Simulation summary

Calculations on the reaction H2O(g) → OH* + H* (dissociative adsorption; OH goes to the Al atom and H to the Sb atom) at two bonded surface atoms (bare Al and bare Sb) on clean (110)-oriented AlSb surface (1.61 nm² supercell) with r2SCAN+rVV10 yield a O-Al distance at the transition state (a bond that the reaction forms) of 1.79 Å, a H-Sb distance at the transition state (a bond that the reaction forms) of 1.93 Å, a O-H distance at the transition state (a bond that the reaction breaks) of 1.43 Å and a lower bound on the transition state's imaginary frequency of 887 cm-1.